| Formula | Symmetry | Case | Method | Result |
|---|---|---|---|---|
| Au2AlO2 | R-3m | - | r2SCAN | atomic volume 12 Å³/atom |
| Na3Bi2SbSe6 | C2/m | - | r2SCAN+rVV10 | hydrogenic donor ionization energy E<sub>D</sub> 2.2 meV; effective donor Bohr radius a<sub>D</sub> 75.7 Å; effective static dielectric constant seen by a point charge 46.1 |
| RaSi<sub>3</sub>O<sub>7</sub> | P2<sub>1</sub> | - | HSE06 | net spin moment 0.0 μ_B/atom |
| Hf3ZrN4 | Pm-3m | - | r2SCAN | heat of formation -1.9 eV atom⁻¹ |
| Mn2FeAl | Imm2 | (112) surface | RPBE | RPBE ΔE<sub>ads</sub>(*N) -0.97 eV |
| Li<sub>2</sub>Fe<sub>2</sub>O<sub>3</sub> | C2 | (001) facet | r2SCAN+U+rVV10 | VBM depth below vacuum 2.1 eV |
| Co<sub>7</sub>Ge<sub>2</sub> | P-3m1 | - | r2SCAN | bulk modulus B<sub>0</sub> 191 GPa |
| GaV4Te4Se4 | F-43m | - | r2SCAN+rVV10 | heat of formation -0.7 eV atom⁻¹ |